Calculated properties

According to r2SCAN, Ba2ZnO2Te (P4/mmm) has a density of 6.22 g/cm³, an energy above competing phases of 84 meV/atom and a cohesive energy of 4.38 eV/atom. According to r2SCAN, tetragonal Pd3As (I-4, tetragonal) has a spin polarisation of the current, negative for the minority spin of 0.0 %, a lowest plasma frequency of any direction of 2.18 eV, a highest plasma frequency of any direction of 3.32 eV, a resistivity times mean free path of 25.1 10⁻¹⁶ Ω m², a resistivity times mean free path, along the best axis of 16.3 10⁻¹⁶ Ω m² and a resistivity times mean free path, along the worst axis of 34.5 10⁻¹⁶ Ω m². According to RPBE, orthorhombic AgBaH (Cmcm, orthorhombic) (compare: mixture) has a band gap in RPBE of 0.00 eV. According to r2SCAN+rVV10, tetragonal SrSiP2 (I-42d, tetragonal) has a bulk modulus of 62 GPa. At the Boltzmann transport at a constant relaxation time (r2SCAN's bands fitted to HSE06's, with spin-orbit coupling) level, monoclinic diyttrium trichloride (C2/m, monoclinic) shows a conductivity mass with 10²⁰ holes per cm³ at 600 K of 8.22 mₑ, a Seebeck coefficient with 10²⁰ holes per cm³ at 600 K from the bands alone of 384 μV/K, a ratio of the best axis's peak power factor with electrons at 600 K to the worst axis's at that doping of 29.4, a ratio of the best axis's peak power factor with holes at 600 K to the worst axis's at that doping of 14.0, a complexity factor with 10²⁰ electrons per cm³ at 600 K of 1.7 and a complexity factor with 10²⁰ holes per cm³ at 600 K of 0.4. According to r2SCAN+rVV10, monoclinic SnHg2Br6 (C2/m, monoclinic) has an energy of formation of -0.59 eV/atom. At the r2SCAN level, Ag2AlBS4 (I-42m) shows an energy of formation of -0.55 eV/atom. At the r2SCAN+U level, triclinic Mo2NiLi7O10 (P1, triclinic) shows a volume of 8.9 Å³/atom. At the r2SCAN level, rhombohedral Pd4Ba4P3 (R3, rhombohedral) shows an energy of formation of -0.95 eV/atom. At the isotropic Eliashberg theory in PBEsol level, rhombohedral Pt2BaRa3 (R3m, rhombohedral) shows a superconducting temperature by isotropic Eliashberg theory of 0.0 K. According to r2SCAN+rVV10, cubic MnBeCs2Cl6 (Fm-3m, cubic) has an energy of formation of -1.87 eV/atom. At the r2SCAN+rVV10 level, triclinic GaCs7P8O24 (P1, triclinic) shows an energy of formation of -2.41 eV/atom. At the r2SCAN+rVV10 level, triclinic KAuI4O12 (P1, triclinic) shows a calculated least direct gap of 2.58 eV. According to r2SCAN, rhombohedral IrMgK3H6 (R-3m, rhombohedral) has a largest atomic moment of 0.08 μB, a magnetisation of 0.08 T and a size of the spin polarisation at Fermi level of 30 %. According to r2SCAN+D4, alpha-GeSe (Pnma) has a holes' least distance to the next band, among the states near their edge of 0.22 eV, a hole mass in the lightest direction of 0.06 mₑ, a hole mass in the heaviest direction of 4.04 mₑ, a holes' distance to the next band at their edge of 0.47 eV and a mean electron mass within the layers of 0.21 mₑ. According to r2SCAN, cubic strontium diiodide (Fm-3m, cubic) has an electronic permittivity of 3.65. At the HSE06 level, rhombohedral RbPS3 (R3m, rhombohedral) shows a calculated band gap of 2.28 eV. At the rev-vdW-DF2 level, rhombohedral Li4H3 (R3m, rhombohedral) shows a net moment of 0.00 μB/atom. At the r2SCAN level, tetragonal PbSc (P4/mmm, tetragonal) shows an energy of formation of -0.43 eV/atom. According to r2SCAN+rVV10, tetragonal barium triselenide (P-421m, tetragonal) has a static permittivity of 13.3. At the r2SCAN level, orthorhombic Sn6NiLu2 (Cmmm, orthorhombic) shows a share of sunlight that a flat surface absorbs of 35 %, a plasmonic quality −ε1/ε2 at 633 nm of 0.21, a reflectance at 633 nm of 63 %, a transmittance of daylight through a film 10 nm thick of 18 %, a contrast of the reflectance between polarisations at 633 nm of 7 points and a mean ε2 of the transitions between bands from 800 to 2500 nm of 46.5. At the r2SCAN level, tetragonal Y4H5 (P-42m, tetragonal) shows a net moment of 0.00 μB/atom. According to r2SCAN, rhombohedral CrTiC2 (R-3m, rhombohedral) has a net moment of 0.45 μB/atom. At the PBEsol level, La4NiN4 (I4/mmm) shows a net moment of 0.00 μB/atom.